Computed values

Task: estimate the ωB97M-V/SMD//B3LYP-D4 result for the aqueous cleavage of the Si-Si bond of SiF3-Si(SiH3)(GeH3)2 (a cluster model of SiGe) by HF2⁻ (3 further explicit waters, etchant at 1 mol/L, associative path) (remark: this method missed its lab check; the vibrations don't confirm a saddle).
Answer: electronic energy of the third transition state relative to the separated reactants (Si-Si breaks) -59.6 kJ/mol

Q: What does ωB97M-V/SMD//B3LYP-D4 give for Ti–O bond cleavage by HCl in the titanium silicate cluster model Ti(OH)3-OSi(OH)3 in aqueous solution (explicit solvation by 3 extra waters, 1 molar etchant in preassociated form, bond from metal to entering group formed first) (remark: this method missed its lab check; the vibrations don't confirm a saddle; includes the metal's uptake of water; the metal may hold too few waters; forms with a further bridge, which can be much lower, were left out)?
A: The electronic energy of TS3 (Ti-O bond cleavage) relative to the separated reactants is -77.0 kJ mol⁻¹.

Task: estimate the ωB97M-V/SMD//B3LYP-D4 result for the aqueous cleavage of the B-O bond of B(OH)F-OSi(OH)3 (a cluster model of borosilicate glass) by F⁻ with NH4⁺ (reactants plus 3 explicit H2O, preformed etchant complex conc. 1 M, associative mechanism) (remark: this method missed its lab check; no saddle was found, so a constrained structure stands in for it).
Answer: electronic energy of TS3 (B-O bond cleavage) relative to the separated reactants -11.9 kJ mol⁻¹